Computed values

* Ti2NbRh2Al5 (P4/mbm): r2SCAN rigidity modulus 91.3 GPa, modulus of elasticity in tension 230 GPa, Poisson coefficient 0.26, crystallographic density D_x 5.62 g/cm3, inverse volume compressibility 157 GPa, A^U 0.10
* hexagonal Ti4AlSnC2 (P-6m2): r2SCAN rigidity modulus 113 GPa, modulus of elasticity in tension 270 GPa, Poisson coefficient 0.19, crystallographic density D_x 5.22 g/cm3, inverse volume compressibility 147 GPa, A^U 0.00
* rhombohedral HfZr3Nb8 (R3m): r2SCAN rigidity modulus 25.8 GPa, modulus of elasticity in tension 73.1 GPa, Poisson coefficient 0.42, crystallographic density D_x 8.24 g/cm3, inverse volume compressibility 143 GPa, A^U 0.02
* orthorhombic Zn2InTaN4 (Pmn21): r2SCAN rigidity modulus 61.6 GPa, modulus of elasticity in tension 164 GPa, Poisson coefficient 0.33, crystallographic density D_x 7.56 g/cm3, inverse volume compressibility 157 GPa, A^U 0.05
* Cd2Zn2Te3Se (C2): r2SCAN+rVV10 rigidity modulus 19.1 GPa, modulus of elasticity in tension 50.8 GPa, Poisson coefficient 0.33, crystallographic density D_x 5.73 g/cm3, inverse volume compressibility 50.1 GPa, A^U 0.88
* NaOH·H2O (Pbca): r2SCAN+rVV10 rigidity modulus 14.3 GPa, modulus of elasticity in tension 37.1 GPa, Poisson coefficient 0.29, crystallographic density D_x 1.89 g/cm3, inverse volume compressibility 28.3 GPa, A^U 1.6 [expt.: density = 1.72 g/cm³ (orthorhombic)]
* MgMnO3 (R-3): r2SCAN+U rigidity modulus 103 GPa, modulus of elasticity in tension 260 GPa, Poisson coefficient 0.26, crystallographic density D_x 4.37 g/cm3, inverse volume compressibility 180 GPa, A^U 0.08
* rhombohedral Y8GaSe4S3 (R-3m): r2SCAN rigidity modulus 50.9 GPa, modulus of elasticity in tension 126 GPa, Poisson coefficient 0.24, crystallographic density D_x 5.33 g/cm3, inverse volume compressibility 81.7 GPa, A^U 0.99
* double half-Heusler Ti2FeNiSb2: r2SCAN rigidity modulus 80.1 GPa, modulus of elasticity in tension 204 GPa, Poisson coefficient 0.27, crystallographic density D_x 7.42 g/cm3, inverse volume compressibility 148 GPa, A^U 0.09
* In2Se5 (C2/m): r2SCAN+rVV10 rigidity modulus 13.1 GPa, modulus of elasticity in tension 32.9 GPa, Poisson coefficient 0.26, crystallographic density D_x 5.44 g/cm3, inverse volume compressibility 20.5 GPa, A^U 1.6
* hexagonal Ba2RhAuAs2 (P-6m2): r2SCAN+rVV10 rigidity modulus 30.7 GPa, modulus of elasticity in tension 80.1 GPa, Poisson coefficient 0.31, crystallographic density D_x 7.69 g/cm3, inverse volume compressibility 66.6 GPa, A^U 0.24
* tetragonal BaNbO2N (P4mm): r2SCAN rigidity modulus 66.1 GPa, modulus of elasticity in tension 164 GPa, Poisson coefficient 0.24, crystallographic density D_x 6.26 g/cm3, inverse volume compressibility 75.5 GPa, A^U 3.1
* triclinic C16H11ClOSe (P-1): r2SCAN+rVV10 rigidity modulus 5.2 GPa, modulus of elasticity in tension 13.7 GPa, Poisson coefficient 0.31, crystallographic density D_x 1.73 g/cm3, inverse volume compressibility 11.4 GPa, A^U 2.4
* CaY3S4 (I4/mmm): r2SCAN rigidity modulus 53.5 GPa, modulus of elasticity in tension 134 GPa, Poisson coefficient 0.25, crystallographic density D_x 4.22 g/cm3, inverse volume compressibility 90.3 GPa, A^U 1.3
* olivine-type LiInSiO4: r2SCAN rigidity modulus 63.8 GPa, modulus of elasticity in tension 161 GPa, Poisson coefficient 0.26, crystallographic density D_x 4.60 g/cm3, inverse volume compressibility 112 GPa, A^U 0.09
* tetragonal BiNiPtO6 (P42nm): r2SCAN+U rigidity modulus 65.7 GPa, modulus of elasticity in tension 176 GPa, Poisson coefficient 0.34, crystallographic density D_x 8.87 g/cm3, inverse volume compressibility 176 GPa, A^U 3.9
* monoclinic Ag2RhF8 (C2/m): r2SCAN rigidity modulus 12.6 GPa, modulus of elasticity in tension 34.0 GPa, Poisson coefficient 0.35, crystallographic density D_x 5.16 g/cm3, inverse volume compressibility 31.2 GPa, A^U 6.2
* orthorhombic Sc7GeS5 (Cmcm): r2SCAN rigidity modulus 54.6 GPa, modulus of elasticity in tension 139 GPa, Poisson coefficient 0.27, crystallographic density D_x 3.77 g/cm3, inverse volume compressibility 99.9 GPa, A^U 0.30
* triclinic NiIn2Te4 (P1): r2SCAN+rVV10 rigidity modulus 14.4 GPa, modulus of elasticity in tension 37.5 GPa, Poisson coefficient 0.30, crystallographic density D_x 5.91 g/cm3, inverse volume compressibility 31.1 GPa, A^U 1.1
* orthorhombic Ta3Nb2Al (Cmmm): r2SCAN rigidity modulus 62.6 GPa, modulus of elasticity in tension 168 GPa, Poisson coefficient 0.34, crystallographic density D_x 11.9 g/cm3, inverse volume compressibility 181 GPa, A^U 0.42
* tetragonal Mg4Cu3 (I4/mmm): r2SCAN rigidity modulus 38.4 GPa, modulus of elasticity in tension 95.5 GPa, Poisson coefficient 0.24, crystallographic density D_x 4.12 g/cm3, inverse volume compressibility 61.0 GPa, A^U 1.8
* Sc2TiZn3 (P4/mmm): r2SCAN rigidity modulus 53.0 GPa, modulus of elasticity in tension 133 GPa, Poisson coefficient 0.26, crystallographic density D_x 5.30 g/cm3, inverse volume compressibility 91.0 GPa, A^U 1.8
* W7Cr6 (R-3m): r2SCAN rigidity modulus 89.2 GPa, modulus of elasticity in tension 244 GPa, Poisson coefficient 0.37, crystallographic density D_x 14.7 g/cm3, inverse volume compressibility 301 GPa, A^U 0.59
* Mg4Ag5Bi (P4/mmm): r2SCAN rigidity modulus 20.6 GPa, modulus of elasticity in tension 56.2 GPa, Poisson coefficient 0.36, crystallographic density D_x 7.26 g/cm3, inverse volume compressibility 69.2 GPa, A^U 2.1